With r2SCAN, we obtain for an In atom (with a share of the trapped electrons; neighbours O at 2.01, 2.18 and 2.21 Å; nearest metal In at 2.77 Å; 2.19 Å from the defect) at an O vacancy (charge 0; the missing O was bonded to 2 In and 1 Zn; nearest metals In at 2.1 Å, In at 2.2 Å, Zn at 2.5 Å, Zn at 2.8 Å and Zn at 3.6 Å) in amorphous InGaZnO4 of low density (4.75 g/cm³) (remark: a learned potential made the glass) a gain of s electrons in the atom's sphere (relative to the same atom without the defect) of 0.14.